Simulation summary

Calculations on SnHfSr2O6 (P4/m, tetragonal) with MACE-MPA-0 (machine-learned potential) yield a Voigt–Reuss–Hill shear modulus of 89.64 GPa, a Young's modulus E in the Hill approximation of 222.9 GPa, a C11 of 240.3 GPa, a C12 of 87.20 GPa, a C13 of 87.71 GPa and a C33 of 304.5 GPa.
With WC, we obtain for CuNi (Pm-3m, cubic) a V/N of 10.9 Å³ per atom.